| formula | symmetry | case | functional | remark | result |
|---|---|---|---|---|---|
| BaSi₄O₉ | P6̄c2 | - | r2SCAN | - | mean α_L (1000 K) 5.0 ppm/K; mean α_L (1300 K) 5.1 ppm/K |
| Ca₂RhF₈ | C2/m | - | r2SCAN and HSE06 | - | highest polar longitudinal optical phonon frequency 716 cm^-1 |
| BaCuSn₂ | Cmcm | - | PBEsol + spin-orbit coupling | - | superconducting transition temperature for μ* = 0.10 0.87 K; superconducting transition temperature for μ* = 0.16 0.23 K |
| C15b MgCu₄Sn | - | - | r2SCAN | - | free-carrier plasma frequency 4.3 eV; RMS Fermi speed 0.83 ×10⁶ m/s; logarithmic average phonon frequency ω_log 13 meV; coupling-weighted RMS phonon energy 17 meV; λ⟨(ħω)²⟩ 40 meV²; median phonon energy weighted by α²F(ω)/ω 13 meV |
| BaMg₅Si₃ | Cmcm | mobile holes (h⁺) | HSE06 + spin-orbit coupling | - | thermoelectric power at 900 K and a carrier density of 1e+18 cm⁻³ -4 μV/K; thermoelectric power at 900 K and a carrier density of 1e+19 cm⁻³ 12 μV/K; thermoelectric power at 900 K and a carrier density of 1e+20 cm⁻³ 123 μV/K; thermoelectric power at 900 K and a carrier density of 1e+21 cm⁻³ 86 μV/K |
| Hf2ZrNi4Bi2Sb2 | I-42m | at 300 K | r2SCAN | - | phonon thermal conductivity along the a axis 7.4 W/(m·K); lattice thermal conductivity along the b axis 7.4 W/(m·K); lattice thermal conductivity κ_l in the c direction 7.4 W/(m·K) |
| zirconium digermanide | Cmcm | - | r2SCAN | - | √⟨u²⟩ per Cartesian component for Zr at 298 K 0.063 Å; √⟨u²⟩ per Cartesian component for Ge at 298 K 0.073 Å |
| silver selenide | Pnma | - | r2SCAN + spin-orbit coupling | The undoped crystal's own electrons and holes change the coefficient by 10 μV/K or more up to 10¹⁹ per cm³ at 300 K, up to 10²⁰ at 600 K and up to 10²⁰ at 900 K, and the second set's often at heavier doping and lower temperature too. Those values hang on the gap, and on giving electrons and holes the same relaxation time. r2SCAN usually makes a gap too narrow. HSE06 gives these bands a gap of 0.28 eV | intrinsic σ/τ along c at room temperature 1.2 ×10¹⁸ per Ω m s; intrinsic σ/τ along c at 600 K 4.9 ×10¹⁸ per Ω m s; intrinsic σ/τ along c at 900 K 9.5 ×10¹⁸ per Ω m s |
| sodium zinc orthosilicate | Pc | - | r2SCAN | - | vibrational contribution to the free energy at 50 K 72 meV/atom; vibrational contribution to the free energy at 100 K 70 meV/atom; vibrational contribution to the free energy at 200 K 61 meV/atom; vibrational contribution to the free energy at 298 K 44 meV/atom; vibrational contribution to the free energy at 600 K -43 meV/atom; vibrational contribution to the free energy at 1000 K -212 meV/atom |
| Y₂Zr₈O₁₉ | P4̄m2 | - | r2SCAN | has imaginary modes | minimum phonon frequency (negative if imaginary) -200 cm^-1; largest phonon frequency in the Brillouin zone 732 cm^-1; highest LO phonon frequency at Γ 704 cm^-1 |
| MnCrAsO₆ | P4₂nm | at 600 K | r2SCAN+U | - | lattice contribution to the thermal conductivity along a within one grain of size 100 nm 11 W/(m·K); lattice thermal conductivity along the b axis within a single 100 nm grain 11 W/(m·K); κ_L ∥ c (within one 100 nm grain) 13 W/(m·K) |
| Fe₂O(PO₄) | C2/c | - | r2SCAN+U and PBEsol+U | - | high-frequency relative permittivity 8.12; ionic dielectric constant 18.7; optical index n 2.85; birefringence magnitude 0.925; sub-gap reflectivity R 0.231; electronic polarizability α_e 15.1 Å³ per formula unit |